Simulation summary

At the r2SCAN+rVV10 level, Cl1 O2 Sb1 Sr1 (#63) shows a magnetic moment of 0.00 μB per atom.